First-principles data

Crystal, Symmetry, Case, Theory, Remark, Result
bare β-Si3N4(0001), -, "N atom (bonded to 2 C and Zr, and to Si of the surface; one of 3 alike) of intact adsorbed Zr(NMe2)4, coverage 0.67 per nm²", HSE06 ΔSCF on r2SCAN+rVV10 geometries, "its lab check passed, but had no case like this; the surface is metastable, as it has a lower form; partly dissociated, with a bond stretched by over 18%", "EB(N 1s) (adsorbate-free surface E_vac = 0, calibrated to one experimental line) 404.70 eV; ΔBE(N 1s) vs. the substrate peak 2.05 eV"
cubic Y2O3, -, "vacancy on the yttrium sublattice paired with a vacancy on the oxygen sublattice, charge 0, spin 1/2, on the Y site with 6 O at a mean 2.28 Å, about C1 symmetry, nucleus: O with 3 Y at 2.14 to 2.19 Å, 3.27 Å from the atom with the most spin", r2SCAN on HSE06 geometries, this charge is never the stable one, ¹⁷O CQ -1.81 MHz; atomic spin population (Voronoi partitioning) 0.033 electrons
free-standing wurtzite (P6_3mc) ZnO(0001) slab with 7 cation layers, -, "2×2 cell, with 2 × (OH⁻ added on the positive face and H⁺ added on the negative face), doped with 1 Mg for Zn per 36 Å² cell, dopants in the outermost cation layer at the polarization's negative face", r2SCAN on r2SCAN+rVV10 geometries, the same calculation in r2SCAN+rVV10 missed its lab check, "segregation energy from the film center, negative if favorable 0.021 eV per Mg"
amorphous InGaZnO4 (cooled at 3 K/ps), -, "O atom (bonded to 1 In, 1 Ga and 2 Zn; 3.13 Å from the defect) at an O vacancy (charge 0; the missing O was bonded to 2 In and 1 Ga; nearest metals In at 1.4 Å, In at 2.3 Å, Ga at 2.4 Å, In at 3.1 Å and Zn at 3.2 Å)", HSE06 on r2SCAN geometries, such values missed their lab check; a learned potential made the glass, NQCC C_Q for ¹⁷O 4.85 MHz
wurtzite AlN, P63mc, "Ga on Al's site next to interstitial N, charge +1, spin 1, about Cs symmetry, nucleus: N with 3 Al at 1.87 to 1.91 Å and 1 Ga at 1.89 Å, 2.85 Å from the atom with the most spin, mean of 2 alike", PBEsol on HSE06 geometries, -, ¹⁴N isotropic hyperfine coupling constant 3.06 MHz; ¹⁴N dipolar HFCC A_dip (A∥ = A_iso + 2A_dip) 1.07 MHz; ¹⁴N nuclear quadrupole coupling constant 1.21 MHz; atomic spin population (Voronoi partitioning) 0.039 electrons
(001)-oriented polar orthorhombic HfO2 (space group Pca2_1) between short-circuited (110)-oriented molybdenum electrodes, -, "8 cation planes thick, bcc Mo strained to fit the film, abrupt single-domain model, polarization counted from cubic fluorite, with 1/2 O added and 1/2 H added for each outermost cation at its top interface, polarized away from the top interface", LDA on r2SCAN+rVV10 geometries, the same calculation in HSE06 missed its lab check, electron SBH at the interface on the tail side of the polarization vector 1.56 eV; Φn (P pointing toward the interface) 1.99 eV; hole injection barrier at the electrode from which the polarization points away 2.75 eV; hole injection barrier at the electrode to which the polarization points 2.32 eV
the aqueous cleavage of the Si-Br bond of Si(SiH3)3-Br (a cluster model of silicon after a halogen's etch) by HF, -, "4 further explicit waters, etchant at 1 mol/L, associative path", PBE0-D3(BJ)/SMD//B3LYP-D4, this method missed its lab check, "Gibbs energy change ΔG for forming the prereaction complex from the separated reactants at 25 °C 35.1 kJ mol⁻¹; free energy ΔG of the reaction intermediate referenced to infinitely separated reactants (adduct, 25 °C) 4.0 kJ mol⁻¹; relative Gibbs energy of the post-reaction complex (25 °C, separated reactants as zero) -15.1 kJ mol⁻¹"
the gas-phase ligand exchange PtHCl(CO)2 + SiH4 → PtH2(CO)2 + SiH3Cl, -, -, PBE0-D3(BJ)//ωB97X-D3(BJ), not checked against measurements, "TS enthalpy at 298 K relative to separated reactants (singlet pathway, step 1 of 2) 58.4 kJ mol⁻¹"
amorphous gallium zinc oxide with an atomic Ga:Zn ratio of 1:2, -, "Zn atom (bonded to 4 O; 2.68 Å from the defect) at an O vacancy holding one H (charge -1; as H on metal; the missing O was bonded to 3 Ga; nearest metals Ga at 1.5 Å, Ga at 1.9 Å, Ga at 2.0 Å, Zn at 2.5 Å and Zn at 3.4 Å)", r2SCAN meta-GGA, "not checked against measurements; a learned potential made the glass; it may ionize in a larger cell; metals trap two of the electrons, and in HSE06 such forms are almost never as stable as charge +1; without the cell's charged background, about 0.2 eV higher per unit of positive charge; with the core hole its sign may differ", initial-state chemical shift of the Zn 1s binding energy from its mean in the defect-free film -0.37 eV; change in the atom's initial-state Zn 1s binding energy on introducing the defect -0.20 eV
(101)-oriented alpha-cristobalite SiO2 with a silanol number of 4.9 OH/nm2 (all single silanols), -, "reaction O-SiHCl2* + NH3 → O-SiCl2(NH2)* + H2 (co-reactant's ligand exchange; following O-H* + SiHCl3 → O-SiHCl2* + HCl; the grafted Si is bonded to one O of the surface), 1.63 nm² cell", r2SCAN+rVV10, charges from the smooth valence density, QTAIM charge on the reacting O atom at the transition state -1.46 e; QTAIM charge on the reacting Si atom at the transition state 3.01 e; QTAIM charge on the reacting N atom at the transition state -1.61 e
layered hexagonal (held flat) GaN with Ca on 4.17% of the cation sites and Sn on 4.17% of the cation sites, -, "stress-free, one quasi-random Ga44Ca2Sn2N48 cell", HSE06 on r2SCAN+rVV10 geometries, not checked against measurements, energy relative to the wurtzite-type (B4) structure 445.1 meV per formula unit
wurtzite ZnO, P63mc, "Mg on Zn's site next to Si on Zn's site, charge +2, Cs symmetry, atom: the defect's Si, with 4 O as neighbours", r2SCAN meta-GGA, further local modes may be missing, largest wavenumber from the one-atom partial Hessian (rest of the lattice frozen) 620 cm^-1; Einstein wavenumber along the intermediate principal axis (all other atoms fixed) 620 cm^-1; Einstein-oscillator wavenumber ν̃_E for one atom vibrating along its axis of smallest force constant in an otherwise rigid lattice 609 cm^-1
perovskite BaZrO3 with 1 In for Zr and 1 F for O in 8 formula units, -, "lowest arrangement found, stress-free, space group Pm, pseudocubic axes a ≤ b ≤ c", DFT-LDA, "not checked against measurements; the cell is polar, so this may be a frozen ferroelectric's response; includes local shifts around the defects", ionic polarisation using formal charges 1.7 μC cm⁻²
4H-SiC, -, "molybdenum-on-silicon substitution, 4H polytype, quasi-cubic (k) Si site, charge +1, 1 unpaired electron, no free-carrier scattering, 1e20 defects/cm³", PBEsol (partly with r2SCAN force constants) + T-matrix and Boltzmann transport, "the same calculation in r2SCAN missed its lab check on dopants that give free carriers; leaves out scattering by the defect's spin or reorientation; rough, as its electronic state depends on the k-points; the force constants are rough; sensitive to a small gap between the defect's levels", average phonon-defect scattering rate at 2 THz due to the mass difference only 0.59 ns⁻¹; average phonon-defect scattering rate at 3 THz due to the mass difference only 4.2 ns⁻¹; average phonon-defect scattering rate at 4 THz due to the mass difference only 25 ns⁻¹; average phonon-defect scattering rate at 6 THz due to the mass difference only 300 ns⁻¹; average phonon-defect scattering rate at 8 THz due to the mass difference only 75 ns⁻¹; average phonon-defect scattering rate at 12 THz due to the mass difference only 59 ns⁻¹
"Ge(100)-(2×1), with one H on each dimer atom", -, "etch step (*Ge)2(*GeH)Ge• + CH3F(g) → (*Ge)2(*GeH)GeF + CH3(g) (the dangling bond taking F from CH3F), 1.28 nm² cell", HSE06-D3(BJ)//r2SCAN+rVV10 with a CCSD(T) cluster correction, not checked against measurements, energy of adsorption before reaction (negative = favourable) -0.20 eV; E(separated products) − E(separated reactants) 0.02 eV; reaction energy before product desorption (relative to isolated reactants) -0.15 eV; energy required to desorb the volatile reaction product 0.18 eV
trigonal YOF, -, interstitial carbon, DD-RSH-CAM, a lower state may be missing; the host's gap may be too wide; this method missed its lab check, transition level ε(−4/−2) measured from the VBM 7.04 eV; transition level ε(−4/−2) measured down from the CBM 1.48 eV
amorphous indium gallium oxide with an atomic In:Ga ratio of 1:1, -, "Ga atom (bonded to 4 O; 2.67 Å from the defect) at interstitial H (charge +1; as a hydroxyl; nearest metals Ga at 2.3 Å, Ga at 2.4 Å, Ga at 2.7 Å, Ga at 2.8 Å and In at 2.9 Å)", HSE06 on r2SCAN geometries, such values missed their lab check; a learned potential made the glass, ⁷¹Ga quadrupole coupling C_Q (eQV_zz/h) -23.0 MHz
abstraction RhH(CO)4(g) + O(g) → Rh(CO)4(g) + OH(g), -, -, ωB97X-D3(BJ), -, d(Rh-H) for the reacting bond of reactant 1 1.58 Å; Mayer's bond order for the reacting rhodium-hydrogen bond in the first-listed reactant 0.78; Rh partial charge in the first reactant (Hirshfeld scheme) 0.16 e
homogeneous gas-phase protolytic reaction between B(CH3)2(NH2) and NH3 producing B(CH3)(NH2)2 and CH4, -, -, PW6B95-D3(BJ)//ωB97X-D3(BJ), the same calculation in ωB97M-V missed its lab check on activation energies, activation enthalpy at 298 K relative to the separated reactants on the singlet surface 168.1 kJ mol⁻¹
a-InGaZnO (In:Ga:Zn = 1:3:2), -, "O atom (bonded to 1 In, 2 Ga and 1 Zn; 3.41 Å from the defect) at interstitial H (charge +1; as a hydroxyl; nearest metals Ga at 2.4 Å, Zn at 2.6 Å, Ga at 2.7 Å, Ga at 2.9 Å and Zn at 3.0 Å)", LAK on r2SCAN geometries, such values missed their lab check; a learned potential made the glass, NQCC C_Q for ¹⁷O 2.82 MHz
Ga at an Ru site in a-Ru50Zr50, -, mean over sites, RPBE on r2SCAN geometries, not checked against measurements; a learned potential made the glass; some hops differ from the host atom's; sites were chosen for an easy hop of the host's atom, impurity–vacancy binding energy with a neighboring V_Ru (positive values mean attraction) -0.08 eV
O interstitial near the interfaces of a HfO2/SiO2/Si(110) gate stack, -, "1.1 Å into the amorphous SiO2 from interface 1, the upper (110) face of Si against SiO2, bonded to 2 Si at charge 0, bonded to 2 Si at charge -2, Fermi level at the VBM of Si, against O2 molecules", r2SCAN meta-GGA, one site in one model; its rebonding leaves an atom further out short of a bond; not checked against measurements, formation energy of the defect with charge q = -1 0.15 eV; formation energy of the defect with charge q = -2 0.43 eV
rupture of the Si-N bond of Si(NHSiH3)(NH2)2-NHSiH3 (cluster model of silicon nitride) in aqueous solution by the anion HO2⁻ with its O-O bond kept, -, "3 further explicit waters, etchant at 1 mol/L, associative path", ωB97M-V/SMD//B3LYP-D4, this method missed its lab check; ωB97M-V's Si-N barriers are far below those from measured etch rates, gas-phase electronic energy component of the Gibbs free energy of activation at 25 °C -69.3 kJ mol⁻¹; continuum solvation contribution to ΔG‡ at 25 °C 59.9 kJ mol⁻¹; ΔZPVE term in ΔG‡ (25 °C) 7.4 kJ mol⁻¹; thermal enthalpy part of the Gibbs energy barrier at 25 °C -4.6 kJ mol⁻¹; activation entropy term −TΔS‡ at 25 °C 63.6 kJ mol⁻¹
dissociation of adsorbed NH3 to adsorbed NH2 and H on Mo(321) with 1.8 preadsorbed acetylacetonate ligands per nm², -, "1.67 nm² cell, acac: acetylacetonate", r2SCAN+rVV10//rev-vdW-DF2, the same calculation in rev-vdW-DF2 missed its lab check on clean surfaces' barriers; the layer has a lower arrangement that the search missed; any barrier to entering the layer is left out, "transition-state level on the energy profile, with the gas-phase reactant as zero -0.65 eV"
"zinc and zirconium co-doped AlN, hexagonal BN-like polymorph with planarity enforced, 8.33% and 8.33% of cation sites respectively", -, "clamped to the wurtzite phase's (0001) plane at +2% biaxial strain, one quasi-random Al40Zn4Zr4N48 cell", HSE06 on r2SCAN+rVV10 geometries, not checked against measurements, energy referenced to the wurtzite film 227.6 meV per formula unit
amorphous indium zinc oxide with an atomic In:Zn ratio of 1:5, -, "O atom (neighbours Zn at 1.91 Å (which has 3 O), Zn at 2.07 Å (4 O), Zn at 2.14 Å (4 O), In at 2.14 Å (5 O); 2.35 Å from the defect) at an O vacancy (charge +2; the missing O was bonded to 1 In and 3 Zn; nearest metals Zn at 1.7 Å, Zn at 1.9 Å, Zn at 2.5 Å, In at 2.7 Å and Zn at 3.3 Å), 1 eV broadening, energy scale calibrated to ZnO's measured peak", r2SCAN with half a core hole, such values missed their lab check; a learned potential made the glass; includes a lasting rearrangement of the glass, photon energy at which the O K-edge absorption cross section first reaches 0.25 Mb 531.59 eV; intensity-weighted mean energy of the O K-edge absorption (528–548 eV) 538.39 eV; O K-edge XAS peak position (1st of 3 peaks) 533.5 eV; position of the 2nd of 3 oxygen K-edge absorption peaks 535.1 eV; O K-edge XANES peak position (peak 3 of 3) 543.8 eV
gas-phase oxidative addition MoCp2 + H2 → MoH2Cp2, -, -, ωB97M-V//ωB97X-D3(BJ), this method missed its lab check on transition metals' reaction enthalpies, molar Gibbs energy change on reaction at 300 °C and a pressure of 1 bar -25.5 kJ mol⁻¹; molar Gibbs energy change on reaction at 400 °C and a pressure of 1 bar -11.7 kJ mol⁻¹
HfSiO4, I41/amd, "La on Hf's site next to Ti on Hf's site, charge -1, atom: O with 1 Si at 1.58 Å, 1 Hf at 1.98 Å and 1 Ti at 2.69 Å, 2.7 Å from the defect", r2SCAN meta-GGA, -, ground-state Bader charge of O -1.47 e; defect-induced change in the Bader charge on oxygen 0.01 e
"(Ca, Nb)-codoped t-ZrO2 (P42/nmc) with dopants on 6.25% and 12.5% of cation sites, respectively", -, "stress-free, one quasi-random Zr26Nb4Ca2O64 cell", HSE06 on r2SCAN+rVV10 geometries, not checked against measurements, "offset of the highest occupied level from that of the polar Pca2_1 phase, aligned at the anions -0.04 eV; conduction band minimum relative to that of the polar Pca21 phase (aligned at the anions) 0.00 eV"
bare Ru(0001) slab, -, "one impact of a neutral 50 eV Ar atom, incident along the normal, on a line that passes 0.77 Å from Ru at the top and 1.30 Å from Ru 2.0 Å below the top, slab at 0 K, depths below the host's highest atom, negative above it", r2SCAN molecular dynamics, "one trajectory, not a mean", projectile–nearest-atom separation at 0.8 fs 4.09 Å; projectile–nearest-atom separation at 5 fs 3.46 Å; projectile–nearest-atom separation at 9.2 fs 2.83 Å; projectile–nearest-atom separation at 13.4 fs 2.21 Å; projectile–nearest-atom separation at 17.8 fs 1.63 Å; projectile–nearest-atom separation at 22 fs 1.39 Å
amorphous In-Ga oxide (In:Ga = 3:1), -, "In atom (with a share of the trapped electrons; neighbours O at 2.07, 2.10, 2.11 and 2.54 Å; nearest metal Ga at 2.67 Å; 1.87 Å from the defect) at an O vacancy holding one H (charge -1; as H on metal; the missing O was bonded to 3 In and 1 Ga; nearest metals Ga at 1.7 Å, In at 1.9 Å, In at 2.4 Å, In at 2.5 Å and In at 3.6 Å)", LAK on r2SCAN geometries, "such values missed their lab check, which had only other elements; a learned potential made the glass; it may ionize in a larger cell; metals trap two of the electrons, and in HSE06 such forms are almost never as stable as charge +1", ¹¹⁵In nuclear quadrupole coupling constant (C_Q) 287 MHz; EFG asymmetry parameter η 0.60
clean (110) surface of tantalum, -, "surface Ta atom (bonded to 10 Ta, and to N and 2 F of the adsorbate; 0.2 Å above the adsorbate-free surface's top heavy atom) beside reacted NF3 (split into N (on Ta) and 3 × F (on Ta)), coverage 0.81 per nm²", RPBE ΔSCF on r2SCAN+rVV10 geometries, "its lab check passed, but had no case like this; other products may be lower", Ta 4f7/2 core-level binding energy relative to EF (calibrated against one experimental peak) 22.68 eV; ΔBE(Ta 4f7/2) vs. the substrate peak 1.12 eV